## C14H9Cl3N2 [P-1]
HSE06 results
theoretical band gap E_g: 4.40 eV

## NaEuPO4 [Cmcm]
HSE06 results
theoretical band gap E_g: 2.38 eV

## Ca2MgCr2O8·2H2O [P-1]
HSE06 results
theoretical band gap E_g: 2.39 eV

## Na2Ni(SO4)2·4H2O [P21/c]
HSE06 results
theoretical band gap E_g: 6.09 eV

## Rb2AuO2 [I4/mmm]
HSE06 results
theoretical band gap E_g: 1.59 eV

## Mg3PuN4 [P2/c]
r²SCAN results
theoretical band gap E_g: 0.50 eV

## NaBaPdH3 [P63/mmc]
HSE06 results
theoretical band gap E_g: 2.34 eV

## SrLa3Ni2O8 [Amm2]
HSE06 results
theoretical band gap E_g: 1.38 eV

## NaInCr2O8·2H2O [C2/m]
HSE06 results
theoretical band gap E_g: 4.09 eV

## CaCo(SeO4)2 [R-3]
r2SCAN+U results
theoretical band gap E_g: 3.28 eV

## Ce2P3N7 [C2/c]
HSE06 results
theoretical band gap E_g: 3.12 eV

## FrPaBr6 [R-3m]
r2SCAN+rVV10 results
theoretical band gap E_g: 2.17 eV